Simulation summary

harmonic transition-state theory on rev-vdW-DF2 predicts that Mo(NH)(OH)Cl_ads → Mo(OH)Cl_ads + NH_ads on Mo₂N(001) (β phase, Mo/N surface termination) (remark: this method missed its lab check on barriers; a much lower path may exist) has a log10 of the forward rate constant in s⁻¹ (200 °C) of -0.6, a log10 of the forward rate constant in s⁻¹ (300 °C) of 1.6, a log10 of the forward rate constant in s⁻¹ (400 °C) of 3.3 and a log10 of the backward rate constant in s⁻¹ (300 °C, per site at unit coverages) of 2.0.
harmonic transition-state theory on optB88-vdW//rev-vdW-DF2 gives the formation of Al(N(CH₃)₂)* and F* from Al(N(CH₃)₂)F* on the Al-terminated (100) facet of RuAl (remark: the same calculation in rev-vdW-DF2 missed its lab check on barriers) a log10 of the forward rate constant in s⁻¹ (200 °C) of 5.2, a log10 of the forward rate constant in s⁻¹ (300 °C) of 6.6, a log10 of the forward rate constant in s⁻¹ (400 °C) of 7.6 and a log10 of the backward rate constant in s⁻¹ (300 °C, per site at unit coverages) of 8.8.